First-principles data

Formula & Space group & Case & Theory & Remark & E_surf [J m⁻²] \\
\hline
MgZn2S3(010) & Imm2 & 11.6 Å film & DFT (r2SCAN) & - & 0.54 \\
Ta2NbGa2(100) & P4/mbm & 3.4 Å film & DFT-PBEsol & - & 2.71 \\
Ti3C(010) & Immm & 12.5 Å film & hybrid DFT (HSE06) & doubtful: it includes the strain energy of another functional's geometry & 1.93 \\
TiPdIn & P63/mmc & (10-10) surface, 16.0 Å film & hybrid DFT (HSE06) & doubtful: it includes the strain energy of another functional's geometry & 1.77 \\
Mg6RhBi2 & P-62m & (10-10) surface, 7.0 Å film & optB88-vdW & doubtful: it includes the strain energy of another functional's geometry & 0.60 \\
AgAl3(110) & P4/nmm & 8.1 Å film & DFT (r2SCAN) & - & 1.05 \\
IrIn2(110) & Fm-3m & 4.5 Å film & DFT-PBEsol & - & 1.13 \\
La3Cu2Sn2(100) & Immm & 4.4 Å film & hybrid DFT (HSE06) & doubtful: it includes the strain energy of another functional's geometry & 1.00 \\
rutile ruthenium(IV) oxide(110) & - & 6.3 Å film & MACE-MPA-0 (machine-learned potential) & - & 1.05 \\
strontium oxide (SrO) & P6_3/mmc & (10-11) facet, 14.9 Å film & PET-OMAD-S (machine-learned potential) & - & 1.02 \\
SrLaCo(100) & Cmcm & 3.9 Å film & PET-OMat-S (machine-learned potential) & doubtful: a label or description may not fit the structure that was computed & 0.36 \\
SrMgSi(100) & Pnma & 3.9 Å film & DFT (LDA) & doubtful: it includes the strain energy of another functional's geometry & 1.00 \\